Simulation summary

Crystal & Symmetry & System & Method & Result \\
\hline
FeCr(BO3)2 & R-3 & - & r2SCAN+U & density 4.24 g cm⁻³; signed distance to the hull of all other phases (positive above) 0 meV per atom \\
cesium indium iodide (Cs2In3I11) & C2 & - & PBE & density 1.85 g cm⁻³; cohesive energy (E_coh) 2.23 eV atom⁻¹ \\
vanadium nickel boride (VNiB2) & Pnma & - & r2SCAN & density 6.37 g cm⁻³; signed distance to the hull of all other phases (positive above) 81 meV per atom; cohesive energy (E_coh) 5.98 eV atom⁻¹; electronic DOS g(E_F) 0.38 per eV per atom \\
KCu3Te2 & C2/m & - & r2SCAN+rVV10 & density 5.90 g cm⁻³; signed distance to the hull of all other phases (positive above) 25 meV per atom; cohesive energy (E_coh) 3.44 eV atom⁻¹ \\
nickel beryllium antimonide (Ni3Be2Sb2) & R-3m & non-spin-polarized & r2SCAN+rVV10 & density 6.84 g cm⁻³; cohesive energy (E_coh) 4.28 eV atom⁻¹; electronic DOS g(E_F) 0.337 per eV per atom \\
intermetallic OsBe3 & I4/mmm & - & r2SCAN & density 9.54 g cm⁻³; cohesive energy (E_coh) 5.20 eV atom⁻¹ \\
lanthanum manganese palladium oxide (La2MnPdO6) & R-3 & - & r2SCAN+U & density 7.09 g cm⁻³ \\
ReMn5H3 & P31m & - & PBE & density 10.29 g cm⁻³; signed distance to the hull of all other phases (positive above) 26 meV per atom; cohesive energy (E_coh) 3.81 eV atom⁻¹; electronic DOS g(E_F) 0.71 per eV per atom \\